Computed values

Task: estimate the WC result for ordered Ta0.5Nb0.5B2 [P6/mmm, no. 191] (1:1 superlattice).
Answer: theoretical electronic band gap 0.0 eV

Task: estimate the LAK result for tetragonal LaVO4 [I41/amd] (remark: doubtful: it includes the strain energy of another functional's geometry).
Answer: formation energy per atom -3.4 eV atom⁻¹

Q: What does r2SCAN meta-GGA give for Lu2MnNi2 [Immm, no. 71]?
A: The formation energy per atom is -0.4 eV atom⁻¹.

Task: estimate the DFT (PBEsol) result for FeGa2MnNi4 [P4/mmm, no. 123].
Answer: DOS near E_F (about ±0.4 eV) 0.716 states/eV per atom, spin polarization P close to the Fermi level -40.40 % and highest spin magnetic moment among all atomic sites 3.177 μB

Task: estimate the DFT (PBEsol) result for Al2Mg4NiPd [P-3m1, no. 164] (2:2 superlattice).
Answer: V/N 17 Å³ per atom

Task: estimate the PBEsol+DMFT result for CrMoAs4 [P-6m2] (1 + 1 superlattice).
Answer: theoretical electronic band gap 0.0 eV

Q: What does MACE-MPA-0 (machine-learned potential) give for VFe2Ni2 [C2/m] (remark: not the ground state)?
A: The Hill shear modulus is 69.07 GPa, the Young's modulus E in the Hill approximation is 182.2 GPa, the highest zone-center phonon frequency of the computed cell is 227.3 cm⁻¹, the Poisson's ratio ν_H in the Hill approximation is 0.319, the isotropic aggregate V_P is 5.688 km/s and the transverse sound velocity v_t of the polycrystalline aggregate is 2.935 km/s.

Task: estimate the MGGAC result for AsB2P [P-4m2, no. 115] (3:3 superlattice).
Answer: effective mass of electrons 0.33 m₀

Task: estimate the r2SCAN meta-GGA result for Cr6CuPt [Pm-3] (1 + 1 superlattice).
Answer: DOS near E_F (about ±0.4 eV) 1.155 states/eV per atom

Task: estimate the r²SCAN+rVV10 result for MnSSe [P3m1, no. 156] (3:3 superlattice).
Answer: DOS near E_F (about ±0.4 eV) 0.251 states/eV per atom, spin polarization P close to the Fermi level 71.93 % and highest spin magnetic moment among all atomic sites 3.311 μB

Q: What does r2SCAN meta-GGA give for Cu2PdAuSn2 [I4mm] (1 + 1 superlattice)?
A: The density is 10.68 g/cm3, the average nearest-neighbor distance ⟨d_NN⟩ is 2.665 Å, the unit-cell parameter a is 3.978 Å, the lattice constant c is 13.13 Å, the mean interatomic distance between gold and its 9 nearest neighbouring atoms is 2.748 Å and the mean interatomic distance between palladium and its 9 nearest neighbouring atoms is 2.722 Å.

Task: estimate the OFR2 result for AuPb2PdY4 [Pm, no. 6] (1:1 superlattice) (remark: doubtful: it includes the strain energy of another functional's geometry).
Answer: formation energy per atom -0.8 eV atom⁻¹